First-principles data

We ran LDA on quaternary Heusler CrFeCoGe (+1.6% isotropic strain within the (001) plane) and found that its calculated bandgap energy is 0.0 eV. We ran RS-DDH on MnC18N5H16O4 (P-1, #2) (under uniaxial strain of +3% in the [001] direction) and found that its calculated bandgap energy is 3.9 eV. When Mg3HgS3Se (Amm2) is calculated with HSE06, the calculated bandgap energy is 2.5 eV. We ran PBEsol on KTlBr2 (R-3m) and found that its calculated bandgap energy is 3.1 eV. We ran HSE06 on Cd3HgSe4 (Pmm2, #25) and found that its calculated bandgap energy is 1.0 eV. We ran HSE06 on NaAg2AlF6 (Fm-3m, #225) (under 1.5 GPa) and found that its calculated bandgap energy is 4.4 eV. When CoCu3Pt4 (P4/mmm) is calculated with N12, the calculated bandgap energy is 0.0 eV. When Ti2Ta2Nb2C3 (C2/m, #12) (+1.5% isotropic strain within the (001) plane) is calculated with LAK, the calculated bandgap energy is 0.0 eV. When Rb2InBr4Cl (I4mm, #107) is calculated with r²SCAN, the calculated bandgap energy is 3.1 eV. We ran B1WC on Cs3NaSe4 (Immm, #71) (fixed Cs3NaTe4 cell) and found that its calculated bandgap energy is 1.7 eV. We ran HSE06 on Hf2TiPd4P4 (Pm) (-1.5% uniaxial strain along [001]) and found that its calculated bandgap energy is 0.0 eV. We ran r²SCAN on Sc2TiLaO6 (R3, #146) and found that its calculated bandgap energy is 0.0 eV.